Relaxed structures from a DFT study of O on As's site at the B core of the 30° Shockley partial in BAs (F-43m)

They can include metastable forms and reference structures, such as a clean host or a free molecule. Learned potentials proposed many of the starting structures, and made any amorphous part.

The defect in the dipole's cell (As287B288O, net moment 1 μB), relaxed in r2SCAN:
576
Lattice="18.0959 -16.6167 0.8433 17.1672 16.6167 -0.6945 0 0 13.5337" pbc="T T T"
As 10.55 7.957 -0.254
B 10.551 5.858 -0.224
B 22.342 5.86 -0.155
As 22.32 7.925 -0.158
B 12.526 8.639 -0.162
B 24.258 8.631 -0.226
B 14.579 3.106 -0.054
B 20.451 3.1 -0.052
As 14.527 5.179 -0.11
As 20.402 5.169 -0.1
B 16.484 5.864 -0.092
As 16.464 7.936 -0.104
B 18.42 8.622 -0.104
As 12.542 10.724 -0.139
As 18.424 10.693 -0.08
B 14.52 11.4 -0.083
B 20.376 11.38 -0.102
As 18.514 2.409 -0.02
As 14.568 13.475 -0.016
As 20.402 13.452 -0.046
B 16.544 14.167 0.004
As 16.668 -0.354 0.092
B 12.8 0.334 0.08
B 18.601 0.337 0.072
As 10.906 -0.385 0.153
B 10.938 -2.471 0.255
B 22.604 -2.452 0.26
As 24.707 -5.858 0.406
B 9.05 -5.304 0.394
As 9.052 -3.283 0.393
As 7.089 -5.942 0.489
B 26.681 -5.14 0.517
As 26.691 -3.041 0.503
B 5.175 -2.475 0.603
As 5.227 -0.372 0.738
B 28.705 -2.385 0.801
B 3.344 0.352 0.823
As 34.769 -0.355 0.962
B 32.85 0.353 1.007
As 3.546 2.435 1.005
B 5.551 3.112 1.084
As 28.848 -0.305 1.156
As 5.594 5.191 1.162
B 29.104 3.176 1.275
As 29.133 5.225 1.305
B 7.58 5.855 1.329
B 25.253 5.886 1.411
As 25.238 7.942 1.429
B 9.567 8.658 1.411
As 9.649 2.367 1.503
As 27.175 2.493 1.461
B 23.391 3.037 1.516
As 23.336 5.136 1.499
As 11.563 5.174 1.503
As 13.515 7.947 1.546
B 21.344 8.614 1.544
As 21.444 2.394 1.633
B 11.608 3.094 1.569
As 17.471 5.172 1.608
B 13.529 5.868 1.562
B 19.419 5.859 1.591
As 19.396 7.927 1.581
B 15.481 8.63 1.584
As 15.493 10.705 1.609
As 21.341 10.678 1.568
B 17.456 11.392 1.623
As 8.094 -0.564 1.745
B 21.527 0.325 1.747
As 15.577 2.412 1.664
B 17.522 3.101 1.658
As 17.497 13.466 1.684
B 19.456 14.161 1.672
As 15.785 -14.173 1.84
B 17.745 -13.475 1.836
As 13.749 -0.36 1.807
As 19.595 -0.361 1.775
As 25.401 -0.357 1.828
B 9.904 0.314 1.811
B 15.68 0.341 1.775
As 17.793 -11.403 1.901
B 13.908 -10.703 1.946
B 19.757 -10.715 1.924
B 15.86 -7.948 1.943
As 15.844 -5.88 1.936
B 17.789 -5.19 1.93
As 11.912 -3.145 1.949
As 17.741 -3.119 1.885
B 13.836 -2.433 1.889
B 19.681 -2.432 1.889
As 13.914 -8.64 1.969
As 19.774 -8.641 1.953
B 21.738 -7.955 2.002
As 21.73 -5.879 1.99
B 11.942 -5.214 1.986
As 23.662 -3.112 2
B 10.019 -7.989 2.063
As 10.013 -5.937 2.076
B 23.693 -5.185 2.063
B 8.068 -2.57 2.074
B 25.635 -2.399 2.112
As 25.694 -8.662 2.155
As 27.678 -5.864 2.241
B 6.117 -5.257 2.204
As 6.128 -3.204 2.244
B 27.166 0.55 2.181
B 29.664 -5.196 2.391
B 6.347 0.317 2.409
As 29.712 -3.116 2.465
B 31.713 -2.442 2.532
As 2.384 -0.361 2.495
B 0.467 0.35 2.541
As 31.908 -0.356 2.688
B 30.031 0.347 2.761
As 6.555 2.386 2.769
As 30.081 2.45 2.906
B 28.165 5.919 3.016
B 8.578 3.03 3.099
B 26.205 3.275 3.106
As 8.578 5.14 3.067
As 26.206 5.28 3.105
As 10.553 7.952 3.136
B 24.265 8.619 3.15
B 22.352 5.846 3.21
B 10.554 5.855 3.163
As 22.325 7.918 3.213
B 12.528 8.637 3.226
As 12.62 2.405 3.311
As 24.328 2.434 3.253
B 14.574 3.104 3.332
B 20.458 3.097 3.323
As 14.524 5.177 3.274
As 20.407 5.166 3.277
B 16.482 5.864 3.291
As 16.463 7.937 3.279
B 18.42 8.623 3.277
As 12.544 10.721 3.25
As 18.426 10.696 3.302
B 14.521 11.398 3.307
B 20.381 11.384 3.277
As 20.415 13.457 3.333
B 24.362 0.352 3.42
As 18.518 2.408 3.36
As 14.569 13.474 3.375
B 16.542 14.167 3.395
As 18.701 -14.176 3.517
B 20.677 -13.477 3.546
As 16.679 -0.353 3.475
As 22.477 -0.349 3.48
B 12.742 0.335 3.485
B 18.612 0.338 3.455
B 14.847 -13.464 3.56
As 14.878 -11.396 3.617
As 20.731 -11.404 3.617
B 16.828 -10.707 3.603
As 16.839 -8.636 3.631
B 18.793 -7.948 3.64
As 18.779 -5.877 3.632
B 14.865 -5.19 3.627
As 14.823 -3.122 3.584
As 20.689 -3.118 3.606
B 10.925 -2.459 3.642
B 16.756 -2.424 3.562
B 22.638 -2.417 3.638
As 10.809 -0.392 3.558
B 22.708 -10.724 3.685
As 11.001 -8.654 3.731
As 22.731 -8.641 3.711
B 12.941 -7.952 3.672
As 12.928 -5.89 3.667
B 20.734 -5.189 3.66
B 24.705 -7.955 3.814
As 24.712 -5.86 3.787
B 9.025 -5.241 3.781
As 9.013 -3.173 3.784
As 7.087 -5.939 3.869
B 26.692 -5.149 3.89
As 26.706 -3.052 3.856
B 5.204 -2.479 3.983
B 27.237 0.564 4.001
B 28.74 -2.396 4.149
As 5.341 -0.391 4.096
B 3.413 0.342 4.178
As 34.757 -0.355 4.372
As 28.998 -0.32 4.403
B 32.841 0.353 4.417
As 3.559 2.429 4.38
B 5.558 3.106 4.456
As 5.598 5.189 4.541
B 29.136 3.197 4.62
As 27.217 2.52 4.686
As 29.146 5.241 4.677
B 7.583 5.856 4.711
B 25.246 5.92 4.824
As 25.237 7.964 4.833
B 9.565 8.665 4.797
As 9.623 2.358 4.894
B 23.353 3.128 4.942
As 11.557 5.171 4.892
As 23.318 5.193 4.908
B 13.526 5.864 4.948
As 13.514 7.943 4.932
B 21.342 8.614 4.919
As 21.338 10.676 4.948
As 25.536 -0.28 5.028
As 15.58 2.413 5.044
As 21.431 2.418 5.031
B 11.595 3.087 4.957
B 17.524 3.103 5.039
As 17.472 5.173 4.989
B 19.419 5.86 4.97
As 19.396 7.928 4.961
B 15.482 8.627 4.969
As 15.494 10.702 4.994
B 17.459 11.39 5.006
B 15.69 0.342 5.147
As 17.503 13.464 5.066
B 19.463 14.16 5.052
As 15.79 -14.172 5.231
B 17.748 -13.471 5.226
As 13.766 -0.359 5.173
As 19.592 -0.35 5.176
B 9.797 0.303 5.249
B 21.517 0.347 5.152
As 17.796 -11.399 5.286
B 13.918 -10.692 5.325
B 19.759 -10.708 5.309
As 19.778 -8.633 5.337
B 15.865 -7.941 5.327
As 15.849 -5.875 5.32
B 17.794 -5.184 5.314
As 11.916 -3.143 5.325
As 17.749 -3.114 5.268
B 13.84 -2.431 5.268
B 19.693 -2.422 5.273
As 13.92 -8.632 5.351
B 10.021 -7.98 5.436
B 21.744 -7.945 5.386
As 10.016 -5.933 5.44
As 21.74 -5.865 5.372
B 11.946 -5.21 5.364
B 23.707 -5.165 5.439
As 23.683 -3.081 5.371
B 25.651 -2.344 5.429
As 25.695 -8.66 5.539
B 8.042 -2.563 5.541
As 27.674 -5.852 5.627
B 6.112 -5.262 5.589
As 6.114 -3.212 5.643
B 29.659 -5.188 5.777
B 6.233 0.336 5.85
As 29.699 -3.104 5.852
B 31.696 -2.434 5.919
As 8.034 -0.559 5.908
As 2.417 -0.362 5.859
B 0.5 0.351 5.909
As 31.829 -0.341 6.092
B 29.894 0.387 6.159
As 6.529 2.399 6.164
As 30.044 2.471 6.287
B 28.175 5.919 6.395
B 8.568 3.037 6.487
B 26.262 3.149 6.453
As 8.573 5.145 6.453
As 26.238 5.221 6.475
As 10.547 7.966 6.524
B 24.255 8.641 6.537
As 24.348 2.456 6.622
B 10.55 5.863 6.55
B 22.331 5.889 6.6
As 22.314 7.943 6.6
B 12.526 8.64 6.61
As 12.54 10.724 6.633
B 24.525 0.396 6.729
As 12.63 2.406 6.69
As 18.51 2.413 6.747
B 14.58 3.107 6.714
B 20.444 3.109 6.713
As 14.528 5.179 6.658
As 20.398 5.178 6.664
B 16.485 5.865 6.675
As 16.465 7.937 6.663
B 18.421 8.622 6.662
As 18.425 10.693 6.687
B 14.519 11.4 6.688
B 20.378 11.378 6.663
As 20.402 13.451 6.721
As 22.573 -0.331 6.837
B 12.8 0.335 6.848
B 18.601 0.343 6.845
As 14.569 13.475 6.754
B 16.546 14.167 6.775
As 18.715 -14.175 6.897
B 14.834 -13.465 6.944
B 20.688 -13.477 6.925
B 16.758 -2.421 6.946
As 10.906 -0.384 6.921
As 16.669 -0.35 6.863
As 14.876 -11.394 7
As 20.737 -11.402 6.998
B 16.829 -10.705 6.987
As 16.842 -8.633 7.014
B 18.797 -7.942 7.024
As 18.787 -5.869 7.014
B 14.864 -5.187 7.011
B 20.744 -5.177 7.042
As 14.822 -3.118 6.968
As 20.705 -3.103 6.986
B 10.938 -2.469 7.022
B 22.662 -2.4 7.015
B 22.713 -10.722 7.066
As 10.999 -8.644 7.113
As 22.734 -8.636 7.093
B 12.942 -7.948 7.055
As 12.925 -5.886 7.051
B 24.707 -7.945 7.196
As 24.711 -5.845 7.17
B 9.05 -5.301 7.159
As 9.052 -3.281 7.159
As 26.688 -3.001 7.233
As 7.088 -5.935 7.254
B 26.681 -5.114 7.27
B 5.175 -2.476 7.369
B 28.712 -2.373 7.539
As 5.227 -0.373 7.506
B 3.344 0.352 7.592
As 34.778 -0.355 7.734
B 32.864 0.356 7.775
As 3.547 2.436 7.773
As 28.906 -0.291 7.856
B 5.552 3.115 7.851
As 5.595 5.195 7.929
B 29.128 3.204 8.024
As 29.147 5.249 8.066
B 7.58 5.862 8.097
As 27.188 2.576 8.171
B 25.248 5.927 8.181
As 25.238 7.97 8.199
B 9.556 8.691 8.186
As 9.649 2.367 8.27
B 11.608 3.095 8.337
B 23.346 3.175 8.296
As 11.563 5.175 8.272
As 23.313 5.222 8.273
B 13.529 5.869 8.33
As 13.515 7.948 8.315
As 19.396 7.93 8.349
B 21.343 8.618 8.313
As 21.341 10.68 8.336
As 15.577 2.413 8.432
As 21.44 2.428 8.405
B 17.522 3.104 8.427
As 17.471 5.174 8.376
B 19.418 5.863 8.36
B 15.482 8.63 8.352
As 15.492 10.706 8.378
B 17.457 11.392 8.391
B 19.456 14.16 8.441
As 8.094 -0.563 8.512
As 19.618 -0.344 8.544
As 25.44 -0.254 8.511
B 15.68 0.343 8.543
B 21.562 0.356 8.52
As 17.497 13.466 8.453
As 15.798 -14.17 8.605
B 17.754 -13.471 8.604
As 17.756 -3.109 8.649
As 13.749 -0.359 8.574
B 9.904 0.315 8.578
As 17.799 -11.398 8.668
B 13.92 -10.689 8.71
B 19.762 -10.708 8.691
As 13.922 -8.629 8.735
As 19.781 -8.631 8.72
B 15.867 -7.939 8.71
As 15.852 -5.872 8.702
B 17.799 -5.179 8.696
As 11.913 -3.141 8.716
B 13.838 -2.43 8.656
B 19.702 -2.415 8.652
B 27.245 0.618 8.746
B 10.023 -7.975 8.831
B 21.746 -7.941 8.769
As 10.015 -5.928 8.844
As 21.742 -5.859 8.755
B 11.945 -5.208 8.753
B 23.706 -5.155 8.826
As 23.679 -3.07 8.762
B 8.068 -2.57 8.842
B 25.632 -2.31 8.836
As 25.692 -8.65 8.923
As 27.656 -5.804 9.024
B 6.117 -5.256 8.973
As 6.129 -3.203 9.012
B 29.655 -5.181 9.157
As 29.691 -3.104 9.228
B 6.347 0.317 9.176
B 31.702 -2.438 9.299
As 2.385 -0.361 9.266
B 0.467 0.351 9.313
As 31.912 -0.354 9.456
B 30.035 0.354 9.506
As 6.555 2.387 9.536
As 30.087 2.461 9.658
B 26.205 3.315 9.84
As 8.578 5.143 9.832
B 28.171 5.931 9.779
B 8.578 3.032 9.865
As 26.21 5.309 9.865
B 10.552 5.861 9.927
As 10.549 7.963 9.9
B 24.265 8.625 9.926
B 24.363 0.537 9.99
As 24.316 2.531 9.978
As 14.525 5.177 10.041
B 22.345 5.87 9.997
As 16.464 7.937 10.046
As 22.321 7.933 9.993
B 12.524 8.644 9.992
B 18.421 8.623 10.047
As 12.536 10.731 10.017
B 20.382 11.383 10.048
As 12.62 2.404 10.077
As 18.519 2.412 10.13
B 14.575 3.104 10.099
B 20.456 3.104 10.1
As 20.405 5.173 10.051
B 16.482 5.864 10.06
As 18.427 10.695 10.07
B 14.516 11.402 10.074
As 14.56 13.477 10.144
As 20.416 13.456 10.102
As 16.686 -0.351 10.24
B 18.62 0.341 10.221
B 16.536 14.168 10.163
As 18.702 -14.175 10.286
B 14.854 -13.461 10.321
B 20.679 -13.475 10.315
As 14.827 -3.119 10.349
B 16.762 -2.422 10.326
As 10.809 -0.392 10.325
As 22.557 -0.314 10.265
B 12.742 0.334 10.252
As 14.882 -11.392 10.382
As 20.733 -11.401 10.384
B 16.831 -10.703 10.37
As 16.843 -8.632 10.397
B 12.945 -7.946 10.438
B 18.798 -7.941 10.407
As 12.931 -5.886 10.433
As 18.787 -5.867 10.398
B 14.868 -5.187 10.393
B 20.744 -5.173 10.426
As 20.706 -3.096 10.371
B 10.925 -2.458 10.409
B 22.662 -2.391 10.412
B 27.445 0.71 10.439
B 22.71 -10.718 10.451
As 11.006 -8.644 10.497
As 22.732 -8.632 10.478
B 24.706 -7.939 10.58
As 7.088 -5.935 10.641
As 24.706 -5.835 10.558
B 9.026 -5.239 10.551
As 9.014 -3.171 10.552
B 26.654 -5.051 10.684
As 26.638 -2.881 10.682
B 5.205 -2.479 10.751
B 28.707 -2.39 10.912
As 5.342 -0.392 10.864
B 3.414 0.342 10.946
As 34.748 -0.355 11.143
As 3.559 2.429 11.147
As 28.976 -0.334 11.162
B 32.825 0.354 11.192
B 5.558 3.107 11.223
As 5.598 5.19 11.307
As 27.179 2.491 11.41
B 29.125 3.178 11.371
As 29.136 5.23 11.439
B 7.582 5.858 11.476
B 25.251 5.906 11.6
As 25.239 7.955 11.606
B 9.56 8.676 11.556
As 9.623 2.358 11.66
B 11.595 3.086 11.721
B 23.37 3.109 11.716
As 11.557 5.169 11.654
As 23.324 5.18 11.685
B 13.526 5.865 11.713
B 19.419 5.86 11.743
As 13.514 7.945 11.696
As 19.396 7.927 11.732
B 15.481 8.628 11.734
B 21.342 8.614 11.699
As 21.338 10.676 11.722
As 15.581 2.413 11.812
As 21.442 2.412 11.801
B 17.525 3.103 11.808
As 17.472 5.173 11.758
As 15.494 10.703 11.759
B 17.459 11.39 11.772
As 17.502 13.464 11.831
B 19.462 14.16 11.819
As 13.766 -0.359 11.938
As 19.604 -0.353 11.935
B 15.691 0.341 11.912
B 21.536 0.34 11.924
As 15.782 -14.172 11.999
B 17.743 -13.472 11.994
As 17.749 -3.115 12.033
B 13.841 -2.432 12.033
B 19.692 -2.425 12.039
B 9.797 0.302 12.015
As 17.793 -11.401 12.054
B 13.912 -10.701 12.09
B 19.757 -10.71 12.076
As 13.916 -8.638 12.117
As 19.776 -8.635 12.104
B 15.862 -7.946 12.093
As 15.847 -5.877 12.086
As 21.735 -5.868 12.142
B 11.946 -5.212 12.131
B 17.793 -5.186 12.08
As 11.916 -3.144 12.092
B 10.022 -7.984 12.205
B 21.74 -7.946 12.153
As 10.016 -5.935 12.209
B 23.699 -5.166 12.214
As 23.653 -3.089 12.158
As 25.693 -8.656 12.303
B 8.042 -2.563 12.31
As 27.661 -5.832 12.391
B 6.112 -5.262 12.361
As 6.115 -3.212 12.412
B 25.549 -2.134 12.369
B 29.649 -5.179 12.543
O 25.331 -0.739 12.526
As 29.681 -3.095 12.627
As 2.414 -0.362 12.625
B 6.234 0.335 12.616
B 31.681 -2.432 12.687
As 8.034 -0.559 12.676
B 0.497 0.35 12.676
As 31.791 -0.34 12.864
As 6.529 2.398 12.93
B 29.828 0.388 12.954
As 30.014 2.463 13.06
B 26.259 3.052 13.241
As 8.573 5.143 13.218
As 26.238 5.158 13.241
B 28.166 5.891 13.163
As 24.388 2.258 13.326
B 8.567 3.036 13.252
B 24.587 0.017 13.482
As 12.63 2.405 13.456
As 22.534 -0.395 13.622
As 18.711 -14.176 13.664
B 14.814 -13.473 13.711
B 20.685 -13.479 13.692
As 14.819 -3.122 13.734
B 16.755 -2.426 13.711
As 14.865 -11.403 13.768
As 20.734 -11.405 13.764
B 16.82 -10.713 13.754
B 22.711 -10.726 13.832
As 16.834 -8.642 13.781
B 12.936 -7.96 13.822
B 18.788 -7.954 13.791
As 12.921 -5.894 13.818
As 18.774 -5.885 13.782
B 14.861 -5.192 13.777
B 20.724 -5.2 13.812
As 20.671 -3.135 13.763
As 10.992 -8.663 13.881
As 22.73 -8.642 13.86
B 24.704 -7.953 13.963
